First-principles data

CsLiSnS2 (C2/m) was studied in PBEsol, where its volume equals 28 Å³ per atom.